Calculated properties

Q: What does HISS give for an O vacancy near the interface of amorphous HfO2 on amorphous InGaZnO4 (1.0 Å into the amorphous InGaZnO4 from interface 1) (remark: one site in one model; one charge is only metastable; includes a wider rearrangement of the stack; a lower structure may be missing; the same calculation in HSE06 missed its lab check)?
A: The ε(+2/+1) − E_VBM, a-InGaZnO4 is 5.20 eV.